{"compound": "rhombohedral In5Ga2P5As2", "space_group": "R3m, no. 160", "method": "DFT (PBEsol)", "remark": "without LO-TO splitting", "highest-frequency Γ mode without LO–TO splitting [1/cm]": 359}
{"compound": "hexagonal LaInO3", "space_group": "P6_3/mmc, no. 194", "system": "-3% strain along [11-20], no Poisson relaxation", "method": "DFT (PBEsol)", "remark": "without LO-TO splitting", "highest-frequency Γ mode without LO–TO splitting [1/cm]": 637}
{"compound": "Ti5Rh3", "space_group": "Im-3m", "method": "PET-OMAD-S (machine-learned potential)", "remark": "without LO-TO splitting", "highest-frequency Γ mode without LO–TO splitting [1/cm]": 282}
{"compound": "Tl2Te", "space_group": "P-3m1", "method": "PET-OMat-S (machine-learned potential)", "remark": "without LO-TO splitting", "highest-frequency Γ mode without LO–TO splitting [1/cm]": 73}